crystal, system, theory, remark, result
F-containing a-SiO2 after O → 2 F exchange at 0.7 O/nm² (rearranged structure), surface unit cell of 1.45 nm², r2SCAN+rVV10, one patch of a glass that a learned potential made, "q_F from Bader charge analysis, averaged over added F with 1 Si in the first coordination shell -0.86 e; average F-Si distance for added F with 1 bonded Si neighbors 1.570 Å"
"Si(110):H, one H on each top Si atom, after substituting Cl for 7.2 H per nm²", surface unit cell of 1.25 nm², r2SCAN+rVV10, -, "q_Cl from Bader charge analysis, averaged over added Cl with 1 Si in the first coordination shell -0.75 e; average Cl-Si distance for added Cl with 1 bonded Si neighbors 2.063 Å"
rearranged model of F-containing a-HfO2 with HF adsorbed at an areal density of 1.7 nm⁻², surface unit cell of 1.20 nm², r2SCAN+rVV10, "a rebuilt layer, which a real surface needn't reach; one patch of a glass that a learned potential made", "average Bader partial charge on added F with 2-fold Hf coordination and at least one bonded Hf more than 0.6 Å above it -0.76 e; average d(F–Hf) (added F bound to 2 Hf, one or more of which sit over 0.6 Å above it) 2.114 Å"